Calculated properties

| formula | system | functional | remark | result |
|---|---|---|---|---|
| In-Ga-Zn oxide (amorphous, 3:2:1 metal atomic ratio) | In atom (bonded to 6 O; to 5 O without the defect; 2.59 Å from the defect) at interstitial H (charge -1; as a hydroxyl; nearest metals In at 2.5 Å, In at 2.6 Å, Ga at 2.6 Å, In at 2.6 Å and In at 2.8 Å) | LAK on r2SCAN geometries | such values missed their lab check, which had only other elements; a learned potential made the glass; it may ionize in a larger cell; metals trap two of the electrons, and in HSE06 such forms are almost never as stable as charge +1 | quadrupole coupling C_Q of ¹¹⁵In 215 MHz |
| amorphous In-Ga-Zn oxide (In:Ga:Zn = 3:1:1) | In atom (bonded to 6 O; 2.72 Å from the defect) at interstitial H (charge +1; as a hydroxyl; nearest metals In at 2.5 Å, Ga at 2.6 Å, In at 2.7 Å, In at 2.7 Å and In at 2.7 Å) | r2SCAN meta-GGA | such values missed their lab check, which had only other elements; a learned potential made the glass | quadrupole coupling C_Q of ¹¹⁵In 173 MHz; field-gradient asymmetry η 0.80 |
| In-Ga-Zn oxide (amorphous, 1:1:4 metal atomic ratio) | In atom (bonded to 5 O; 3.78 Å from the defect) at an O vacancy holding one H (charge -1; as H on metal; the missing O was bonded to 1 In and 3 Zn; nearest metals Zn at 1.7 Å, Zn at 1.9 Å, Zn at 2.0 Å, In at 2.4 Å and Zn at 3.6 Å) | r2SCAN meta-GGA | such values missed their lab check, which had only other elements; a learned potential made the glass; it may ionize in a larger cell; metals trap two of the electrons, and in HSE06 such forms are almost never as stable as charge +1; includes a lasting rearrangement of the glass | quadrupole coupling C_Q of ¹¹⁵In -152 MHz; field-gradient asymmetry η 0.85 |
| a-In2O3 | In atom (with a share of the trapped electrons; neighbours O at 2.16, 2.22, 2.27 and 2.33 Å; nearest metal In at 2.83 Å; 3.34 Å from the defect) at interstitial H (charge -1; as a hydroxyl; nearest metals In at 2.5 Å, In at 2.6 Å, In at 2.8 Å, In at 2.8 Å and In at 3.0 Å) | LAK on r2SCAN geometries | such values missed their lab check, which had only other elements; a learned potential made the glass; it may ionize in a larger cell; metals trap two of the electrons, and in HSE06 such forms are almost never as stable as charge +1; includes a lasting rearrangement of the glass | quadrupole coupling C_Q of ¹¹⁵In -229 MHz; field-gradient asymmetry η 0.29 |
| amorphous In-Ga-Zn oxide (In:Ga:Zn = 1:3:2) | In atom (bonded to 5 O at 2.02 to 2.59 Å), defect-free, quenched sample 6 | LAK on r2SCAN geometries | such values missed their lab check, which had only other elements; a learned potential made the glass | quadrupole coupling C_Q of ¹¹⁵In -235 MHz |
| In-Ga-Zn oxide (amorphous, 2:1:3 metal atomic ratio) | In atom (bonded to 5 O; to 6 O without the defect; 2.41 Å from the defect) at an O vacancy holding two H (charge +2; as one H on metal and a hydroxyl; the missing O was bonded to 3 In and 1 Zn; nearest metals In at 2.0 Å, Zn at 2.3 Å, In at 2.4 Å, In at 2.8 Å and Zn at 2.8 Å) | r2SCAN meta-GGA | such values missed their lab check, which had only other elements; a learned potential made the glass | quadrupole coupling C_Q of ¹¹⁵In -242 MHz; field-gradient asymmetry η 0.75 |
| In-Ga-Zn oxide (amorphous, 4:1:1 metal atomic ratio) | In atom (bonded to 6 O; 3.99 Å from the defect) at interstitial H (charge -1; as a hydroxyl; nearest metals Ga at 2.4 Å, In at 2.7 Å, In at 2.7 Å, In at 2.9 Å and In at 3.1 Å) | r2SCAN meta-GGA | such values missed their lab check, which had only other elements; a learned potential made the glass; metals trap two of the electrons, and in HSE06 such forms are almost never as stable as charge +1; includes a lasting rearrangement of the glass | quadrupole coupling C_Q of ¹¹⁵In 181 MHz; field-gradient asymmetry η 0.07 |
| a-In-Zn-O (cation ratio In:Zn = 1:1) | In atom (bonded to 5 O; to 6 O without the defect; 2.83 Å from the defect) at an O vacancy with one H 2.0 Å away (charge -1; as H on metal; the missing O was bonded to 3 In and 1 Zn; the metals nearest to the vacant site are Zn at 1.5 Å, In at 2.0 Å, In at 2.3 Å, In at 2.8 Å and In at 3.0 Å) | HSE06 on r2SCAN geometries | such values missed their lab check, which had only other elements; a learned potential made the glass; it may ionize in a larger cell; metals trap two of the electrons, and in HSE06 such forms are almost never as stable as charge +1 | quadrupole coupling C_Q of ¹¹⁵In 187 MHz |